r2SCAN meta-GGA gives La2MgAu3Al4 [P-4m2] an absolute value of eQV_zz/h at the magnesium nucleus of 6.22 MHz and a highest Mg NQR frequency of 1.87 MHz. r²SCAN+rVV10 predicts that Bi2Au4Ba [I4/mmm, tetragonal] has an interband imaginary permittivity ε″ at 3 eV of 12 and an interband imaginary permittivity ε″ at 5 eV of 5.7. HSE06 hybrid DFT predicts that RbAsPo2 [R-3m, rhombohedral] has a theoretical minimum direct band gap of 0.57 eV, a theoretical band gap in the presence of spin-orbit coupling of 0.07 eV and a theoretical smallest direct gap including spin–orbit coupling (SOC) of 0.07 eV. r2SCAN meta-GGA predicts that Sr2Te3O8 [C2/c, monoclinic] has a ΔE_f of -1.86 eV per atom. r2SCAN meta-GGA predicts that Sc8C5 [C2/m, monoclinic] has a D(E_F) of 0.35 per eV per atom. r²SCAN+rVV10 predicts that PaSbSe4 [C2/m, monoclinic] has an in-plane effective electron mass m*_e,∥ of 2.4 mₑ, an electron DOS mass m_de of 8.1 mₑ, an effective density of states for electrons at T = 300 K of 5.8e+20 per cm³, an E_CB2 − E_CB1 of 0.07 eV, an effective mass of holes of 0.56 mₑ and an in-plane hole effective mass m*_h,∥ of 0.43 mₑ. r²SCAN+rVV10 shifted to the HSE06 gap predicts that C8H16N2O4 [P21/c, monoclinic] has an E_onset (direct absorption, α = 1/μm) of 6.37 eV, a theoretical absorption onset relative to the band gap of 0.01 eV, an E_onset (direct absorption, α = 10/μm) of 6.41 eV, a linear absorption coefficient (direct transitions, 589 nm) of 0.00 per μm and a photovoltaic efficiency limit of a 0.5 μm film from direct optical transitions of 0.0 %. r2SCAN meta-GGA gives Ta4Nb4W [I4/mmm] a ħω_p (intraband, unscreened) of 6.64 eV, a smallest eigenvalue of the unscreened plasma frequency tensor of 5.85 eV, a lowest plasmon energy of 13.88 eV, a negative of the ratio of the real to the imaginary part of the permittivity at 633 nm of 0.11, a solar energy absorption of an opaque layer of 33 % and a luminous transmittance of a 10 nm thick film of 27 %.